{"compound": "clean (110) surface of tungsten", "system": "reaction Ru(EtCp)2 → C14H17Ru* + H* (by C-H scission; Ru(EtCp)2 = bis(ethylcyclopentadienyl)ruthenium) at a full inhibitor layer of acetylacetone (enol) (bound by Hacac → C5H7O2* + ½ H2; 2.7 per nm²), surface cell area 1.48 nm²", "method": "r2SCAN+rVV10", "remark": "an unconfirmed saddle", "Bader charge of the reacting W atom at the transition state [e]": 0.33, "Bader charge of the reacting C atom at the transition state [e]": -0.26, "Bader charge of the reacting H atom at the transition state [e]": -0.20}